Simulation summary

(110)-oriented Ti2Nb2CN3 surface in P4/mmm, no. 123, 4.3 Å slab; HSE06 hybrid DFT (remark: doubtful: it includes the strain energy of another functional's geometry); surface energy per unit area 1.5 J m⁻²
(11-20)-oriented BaPtTeO6 surface in P312, no. 149, 5.3 Å slab; HSE06 hybrid DFT (remark: doubtful: the cells may differ in a second way, such as a distortion that only some of them made, so their differences needn't come from the stated change); surface energy per unit area 1.2 J m⁻²